Ta2W3MoN6 [Cm]
functional: r²SCAN+SOC
density of states within about 0.4 eV of the Fermi energy: 0.447 states/eV per atom

FeCoNi₄S₈ [I4̄m2], neutral native Co interstitial, 28-atom cell, from the pure elements
functional: DFT-r2SCAN
formation enthalpy: 0.46 eV

(100)-oriented VWMoGe₆ surface [Fmm2], 7.0 Å film
functional: WC
magnetization M: 0.17 μB/atom

(010)-oriented CuHgSI surface [Pna2₁], 12.5 Å film
functional: DFT-HSE06
IP: 6.03 eV

Y₄Rh₃Pd [P4/mmm], neutral Rh vacancy (site 2 of 3), 32-atom cell
functional: DFT-HSE06
density of states within about 0.4 eV of the Fermi energy: 0.465 states/eV per atom

CsLiCdO2 [P-1], (010) surface, 11.2 Å film
functional: DFT-HSE06
computed bandgap: 2.57 eV

(101̄0)-oriented Sc₃Pd₂Al₃Si surface [P6̄2m], 18.4 Å film
functional: r²SCAN+SOC
electron work function: 3.51 eV

Hf₂Ta₂SSe₇ [P3m1], neutral native Ta interstitial, 36-atom cell
functional: HISS
density of states within about 0.4 eV of the Fermi energy: 0.396 states/eV per atom

Cd₂Mg₅ZnTe₈ [Amm2]
functional: DFT-HSE06
harmonic mean of the directional hole effective masses: 0.353 mₑ
mixing energy relative to CdZn₃Te₄ and CdMg₃Te₄ in the Pmm2 structure: 4.142 meV atom⁻¹

Cd₆S₂SeTe₃ [Cm], neutral Se on the S site (site 2 of 2), 36-atom cell
functional: DFT-PBEsol
average outward displacement of the defect's nearest neighbors: 0.088 angstrom
largest displacement of a host atom: 0.097 angstrom

WMo₃S₈ [P6̄m2], neutral Mo vacancy (site 2 of 2), 48-atom cell
functional: HSE06+D3(BJ)
remark: doubtful: the moment doesn't fit the electron count, so bands are partly filled on this k-mesh
computed gap between the highest occupied and lowest unoccupied levels: 0.000 eV
net magnetic moment of the simulation cell (spin only): 1.501 Bohr magnetons
maximum site-projected spin moment: 0.182 Bohr magnetons

BaAu2InSn [P4/nmm], (110) surface, 4.9 Å film
functional: DFT-PBEsol
density of states within about 0.2 eV of the Fermi energy: 0.693 states/eV per atom

LaNiGe [P63/mmc], neutral La vacancy, 24-atom cell, from the pure elements
functional: DFT (LDA)
formation enthalpy: 4.48 eV

CuZnP2O7 [C2/c]
functional: BEEF-vdW
maximum site-projected spin moment: 0.658 Bohr magnetons

ScInAlN₃ [C2/c], neutral N vacancy (site 1 of 2), 36-atom cell, from the pure elements
functional: PET-MAD-S 1.6 (machine-learned potential)
formation enthalpy: 2.63 eV

AgHS [Aem2], sheet, 4 layers
functional: r²SCAN+rVV10
computed minimum direct band gap: 2.243 eV

CuCdAlS₃ [Cm]
functional: vdW-DF2
computed bandgap: 1.02 eV

MgNd₂Ni₂ [P4/mbm]
functional: PET-OMat-S (machine-learned potential)
formation energy: -0.31 eV atom⁻¹

(110)-oriented Zr₄AuIn₃ surface [P4/mmm], 8.8 Å film
functional: DFT-HSE06
electron work function: 3.89 eV

Mg₂Au₃Bi [P4/mmm]
functional: r²SCAN+SOC
computed bandgap: 0.00 eV

(101̄1)-oriented RaSb₂O₆ surface [P3̄1m], 11.0 Å film
functional: HSEsol
remark: doubtful: it includes the strain energy of another functional's geometry
E_surf: 0.85 J/m2

TiIrGe [Pnma]
functional: r²SCAN+D3(BJ)
remark: doubtful: it includes the strain energy of another functional's geometry
formation energy: -0.80 eV atom⁻¹

(100)-oriented Ba₃In₂Ge₂ surface [Immm], 6.7 Å film
functional: DFT-HSE06
electron work function: 2.67 eV

(100)-oriented RbLiSe surface [P4/nmm], 20.5 Å film
functional: DFT (LDA)
computed minimum direct band gap: 2.104 eV

CuNiCo₆Al₄ [I4/mmm]
functional: PET-OMat-S (machine-learned potential)
bulk modulus: 173 GPa

Pb3Bi2S6 [C2/m], Sn substituting for Bi (site 2 of 2), 12.5% Sn
functional: DFT-r2SCAN
unit-cell parameter a: 13.55 angstrom
b: 4.088 angstrom
cell length c: 21.14 angstrom
average bond length at the dopant site (6 nearest neighbors): 2.777 angstrom
relative variation of the volume per atom: -0.644 %

Pd₃Ni [C2/m], Pt substitutional on Pd (site 1 of 3), 1 in 24
functional: DFT-PBEsol
substitution energy E_sub: -0.18 eV

(101)-oriented AcZnAsO surface [P4/nmm], 11.3 Å film
functional: DFT-r2SCAN
IP: 2.67 eV

(010)-oriented K₂CuNbSe₄ surface [Fddd], 6.7 Å film
functional: HISS
remark: doubtful: it includes the strain energy of another functional's geometry
E_surf: 0.17 J/m2

(010)-oriented BaPtZn₃ surface [Cmc2₁], 18.0 Å film
functional: PET-OMAD-S (machine-learned potential)
remark: doubtful: the cells may differ in a second way, such as a distortion that only some of them made, so their differences needn't come from the stated change
E_surf: 0.52 J/m2

(001)-oriented B-Ta₂O₅ surface [C2/c], 8.0 Å film
functional: DFT-PBEsol
IP: 8.35 eV

AuCoF₆, Ni substitutional on Co in a sheet, 1 in 4
functional: DFT-r2SCAN
IP: 8.73 eV